Simulation summary

C₃MgN₆Zn₂ (C2/m) was studied in PET-OMat-S (machine-learned potential), where its Voigt–Reuss–Hill shear modulus equals 30.09 GPa, its VRH Young's modulus equals 81.77 GPa, its highest Γ-point phonon frequency of the simulation cell equals 2079 cm^-1, its mixing energy relative to MgCN₂ and ZnCN₂ in the R3̄m structure equals 0.060 meV per atom, its Hill-averaged Poisson ratio equals 0.359 and its polycrystalline P-wave velocity equals 6.304 km s⁻¹.